Ta5V [P4/mmm], uniaxial strain ∥ [110]: -1.5% | hybrid DFT (HSE06) | lowest optical phonon at the zone centre (negative if imaginary): 47.57 cm⁻¹
Co5Al [Amm2] | PBEsol+DMFT | largest lasting moment of a d shell in the paramagnet: 0.676 μB | largest instantaneous moment of a d shell: 1.566 μB | mass enhancement of the quasiparticles: 2.097
CsNaHgS2 [I-4m2] | DFT (PBEsol) (remark: doubtful) | static permittivity: 15.6
Ca2Zn2SeS3 [C2] | r2SCAN+D3(BJ) | mean electronic relative permittivity: 5.133 | long-wavelength refractive index (mean over directions): 2.265